Simulation summary

## Cu₃PSb in P-6m2, No. 187
DFT-r2SCAN results
remark: doubtful: the k-mesh, or the interpolation on it, may be too coarse
density of electronic states g(E) within roughly 0.2 eV on either side of the Fermi level: 0.586 states/eV per atom

## Mg3Cd2Zn3O8 in P3m1, -3% uniaxial strain along [1-100]
MACE-MPA-0 (machine-learned potential) results
cell volume per atom: 13.2 Å3/atom